First-principles data

[PBEsol ΔSCF on r2SCAN geometries] HZO [Pc, #7], carbon-tungsten pair (C_O–W_Hf), polar orthorhombic phase, Hf and Zr in alternate (001) planes, charge 0, on the O site with 2 Hf at 2.04 to 2.13 Å and 1 Zr at 2.17 Å, atom: W with 1 C at 1.78 Å and 6 O at 2.03 to 2.44 Å, part of the defect (remark: such values missed their lab check, which had only other elements): W 4f BE shift referenced to the tungsten-on-hafnium defect with charge +2 = -2.66 eV